Computed values

| compound | space group | system | method | remark | ΔE<sub>B</sub>(Ta 4f) relative to Ta_Hf (q = +1) [eV] |
|---|---|---|---|---|---|
| HfZrO4 | Pc | C on O's site next to Ta on Hf's site, polar orthorhombic phase, Hf and Zr in alternate (001) planes, charge -3, on the O site with 2 Hf at 2.13 to 2.25 Å and 2 Zr at 2.13 to 2.26 Å, atom: Ta with 1 C at 1.98 Å and 5 O at 2.11 to 2.27 Å, part of the defect | PBEsol ΔSCF on r²SCAN geometries | such values missed their lab check, which had only other elements; the frozen core may make Ta's shifts 10 to 20% too large | -3.30 |